First-principles data

| Compound | Space group | Case | Functional | Result |
|---|---|---|---|---|
| BaCu | Pnma | - | r²SCAN | magnetization M 0.00 μB/atom |
| NaEuCu₂F₈ | I422 | - | r²SCAN | √⟨u_c²⟩ of F at 298 K 0.123 Å; root mean square atomic displacement (F, ⊥ c, 298 K) 0.116 Å |
| MgHg₂S₃ | Imm2 | gadolinium-for-mercury substitution, at the chemical potential limit most favorable to the defect | r2SCAN+rVV10 with HSE06 band edges | formation energy at the VBM for charge state +1 -0.04 eV; formation energy at the VBM for charge state 0 1.48 eV |
| NaCa2Si3O8(OH) | P-1 | interstitial O | r2SCAN with HSE06 band edges | zero-phonon energy for electron capture at a centre of charge -1 3.67 eV; structural relaxation energy after a defect of charge -1 captures an electron 2.46 eV; mean phonon energy E_ph for capture of an electron by the -1 charge state 89 meV; Huang–Rhys factor (lower bound) for electron capture in the -1 charge state 27.6; classical barrier for nonradiative electron capture in the -1 charge state 0.15 eV; vertical emission energy for radiative electron capture by the -1 state 1.21 eV |
| AgPd(SO₄)₂ | C2/m | temperature: 300 K | r²SCAN | ω at 50% κ_ph accumulation 62 cm-1 |
| NiPdAu | P4/nmm | 197Au nuclear gamma resonance (NGR) spectrum | r²SCAN | quadrupole splitting ΔE_Q of Au 0.28 mm/s; EFG V_zz (Au) 2.63 ×10²¹ V/m²; asymmetry parameter of the electric field gradient at Au 0.00 |
| YZrRhIr | P4mm | - | r²SCAN | EFG V_zz (Ir) -2.02 ×10²¹ V/m²; asymmetry parameter of the electric field gradient at Ir 0.00; magnitude of C_Q(Ir) 39.8 MHz; highest zero-field quadrupole resonance frequency of the Ir nuclei 19.9 MHz |
| BaAg₂SnS₄ | I222 | structure relaxed at the r²SCAN level | G0W0 from r2SCAN | calculated min. direct gap 2.43 eV |